Simulation summary

At the r2SCAN+rVV10 level, a-Zn29.1Ge12.1Al2.2O56.6 (remark: a learned potential made the glass) shows a ρ of 5.034 g/cc, a Young's modulus (Y) of 92.5 GPa, a mean number of nearest neighbours around a cation of 4.36, an average nearest-neighbor bond length of 1.923 Å and a formation energy of -1.73 eV atom⁻¹.

According to r2SCAN+rVV10, amorphous La71Ba20Hf9 oxide (remark: a learned potential made the glass) has a ρ of 6.228 g/cc, a Young's modulus (Y) of 68.5 GPa, a mean number of nearest neighbours around a cation of 6.20, an average nearest-neighbor bond length of 2.475 Å and a formation energy of -3.53 eV atom⁻¹.

At the DFT (r2SCAN) level, a-Si31.1B10.4O20.5N38.1 (remark: a learned potential made the glass) shows a low-frequency dielectric constant of 6.08.

According to r2SCAN+rVV10, amorphous Hf oxide (remark: a learned potential made the glass) has a ρ of 9.479 g/cc, a Young's modulus (Y) of 154 GPa, a mean number of nearest neighbours around a cation of 6.46, an average nearest-neighbor bond length of 2.105 Å and a formation energy of -3.72 eV atom⁻¹.

According to DFT (r2SCAN), amorphous Fe43Co37Y20 (remark: a learned potential made the glass) has a ρ of 6.918 g/cc, an average nearest-neighbor bond length of 2.757 Å and a formation energy of 0.0378 eV atom⁻¹.

According to DFT (r2SCAN), a-Zr16.1Ti9.7Nb6.5O67.7 (remark: a learned potential made the glass) has a low-frequency dielectric constant of 27.0.

At the r2SCAN with HSE06's shift level, a-SiC:H (36 at.% Si, 37 at.% C and 27 at.% H, mass density 2.465 g cm⁻³) (remark: a learned potential made the glass; this method failed a lab check: refractive index) shows a refractive index n at λ = 633 nm of 2.456.

At the r2SCAN with HSE06's shift level, amorphous germanium-antimony-tellurium-selenium (25 at.% Ge, 20 at.% Sb, 16 at.% Te and 39 at.% Se) (remark: a learned potential made the glass; this method failed a lab check: Tauc gap, between like materials) shows a theoretical Tauc band gap of 0.863 eV.

According to r2SCAN+rVV10, a-Ti18.5Bi14.8Ba3.7O63 (remark: a learned potential made the glass) has a ρ of 6.318 g/cc, a Young's modulus (Y) of 72.8 GPa, a mean number of nearest neighbours around a cation of 5.76, an average nearest-neighbor bond length of 2.199 Å and a formation energy of -2.61 eV atom⁻¹.

At the r2SCAN with HSE06's shift level, a-Ge3PSe2S4 (remark: a learned potential made the glass) shows a refractive index n at λ = 1550 nm of 2.421.

At the r2SCAN+rVV10 level, amorphous germanium-tellurium-sulfur (11 at.% Ge, 60 at.% Te and 29 at.% S) (remark: a learned potential made the glass) shows a ρ of 4.756 g/cc, a Young's modulus (Y) of 18.5 GPa, an average coordination number of 2.34, an average nearest-neighbor bond length of 2.563 Å and a formation energy of -0.00295 eV atom⁻¹.

According to DFT (r2SCAN), a-Sn15.6Ge9.4W6.2O68.8 (remark: a learned potential made the glass) has a low-frequency dielectric constant of 10.4.

According to r2SCAN with HSE06's shift, amorphous antimony-selenium (35 at.% Sb and 65 at.% Se) (remark: a learned potential made the glass) has a refractive index n at λ = 1550 nm of 3.274.

At the DFT (r2SCAN) level, a-La19.1Si19.1O51.9N9.9 (remark: a learned potential made the glass) shows a theoretical energy gap including band tails of 3.68 eV.

At the r2SCAN+rVV10 level, a-Zr17.9Bi10.5Ti6.7O64.9 (remark: a learned potential made the glass) shows a ρ of 6.291 g/cc, a Young's modulus (Y) of 97.4 GPa, a mean number of nearest neighbours around a cation of 5.89, an average nearest-neighbor bond length of 2.144 Å and a formation energy of -2.97 eV atom⁻¹.

According to DFT (r2SCAN), a-Ta16.2Si12.6Y7.2O38.3N25.6 (remark: a learned potential made the glass) has a formation energy of -2.276 eV atom⁻¹.

According to r2SCAN with HSE06's shift, amorphous germanium-tellurium-selenium (40 at.% Ge, 36 at.% Te and 24 at.% Se) (remark: a learned potential made the glass) has a refractive index n at λ = 1550 nm of 3.951.

According to r2SCAN+rVV10, amorphous germanium-arsenic-antimony-tellurium (35 at.% Ge, 15 at.% As, 13 at.% Sb and 37 at.% Te) (remark: a learned potential made the glass) has a ρ of 5.457 g/cc, a Young's modulus (Y) of 29.4 GPa, an average coordination number of 3.02, an average nearest-neighbor bond length of 2.658 Å and a formation energy of 0.0727 eV atom⁻¹.

According to r2SCAN with HSE06's shift, amorphous germanium-antimony-sulfur (44 at.% Ge, 26 at.% Sb and 30 at.% S) (remark: a learned potential made the glass) has a refractive index n at λ = 1550 nm of 4.274.

At the r2SCAN+rVV10 level, a-Zr21.4Bi14.3O64.3 (remark: a learned potential made the glass) shows a ρ of 6.853 g/cc, a Young's modulus (Y) of 87.7 GPa, a mean number of nearest neighbours around a cation of 5.98, an average nearest-neighbor bond length of 2.192 Å and a formation energy of -2.80 eV atom⁻¹.

At the hybrid DFT (HSE06) level, a-GaAs4S5 (remark: a learned potential made the glass) shows a theoretical Eg (without band tails) of 2.27 eV.

At the r2SCAN with HSE06's shift level, amorphous antimony-tellurium-selenium-sulfur (40 at.% Sb, 10 at.% Te, 45 at.% Se and 5 at.% S) (remark: a learned potential made the glass; this method failed a lab check: Tauc gap, between like materials) shows a theoretical Tauc band gap of 1.19 eV.

At the a learned potential level, a-SiS4 shows a ρ of 1.740 g/cc, an atom density of 33.52 atoms/nm³ and an average coordination number of 2.409.

At the DFT (r2SCAN) level, amorphous Al56Y24Si20 oxide (remark: a learned potential made the glass) shows a low-frequency dielectric constant of 9.28.

At the DFT (r2SCAN) level, amorphous Si75B15Al10 oxynitride with 49% N (remark: a learned potential made the glass) shows a low-frequency dielectric constant of 5.98.

According to r2SCAN with HSE06's shift, a-Si29Al11.3O29.3N30.5 (remark: a learned potential made the glass) has a theoretical Tauc band gap of 5.14 eV and a refractive index n at λ = 633 nm of 1.824.

According to r2SCAN with HSE06's shift, a-Zn26.7W8.1In5.7O59.5 (remark: a learned potential made the glass) has a theoretical Tauc band gap of 3.45 eV and a refractive index n at λ = 633 nm of 2.065.

According to a learned potential, a-Al21.2Y14.1Si3.9O60.8 has a ρ of 3.808 g/cc, an atom density of 78.82 atoms/nm³ and a mean cation co-ordination number of 5.145.

At the r2SCAN with HSE06's shift level, a-Ge2Te3Se2S3 (remark: a learned potential made the glass) shows a refractive index n at λ = 1550 nm of 2.894.

At the r2SCAN+rVV10 level, a-La17.4Ti9.1Nb8.4O65.2 (remark: a learned potential made the glass) shows a ρ of 5.392 g/cc, a Young's modulus (Y) of 87.6 GPa, a mean number of nearest neighbours around a cation of 6.43, an average nearest-neighbor bond length of 2.263 Å and a formation energy of -3.47 eV atom⁻¹.

According to r2SCAN with HSE06's shift, amorphous Ge23In10Te67 (remark: a learned potential made the glass) has a refractive index n at λ = 1550 nm of 4.480.

According to r2SCAN with HSE06's shift, a-SiC:H (40 at.% Si, 35 at.% C and 25 at.% H, mass density 2.085 g cm⁻³) (remark: a learned potential made the glass; this method failed a lab check: refractive index) has a refractive index n at λ = 633 nm of 2.345.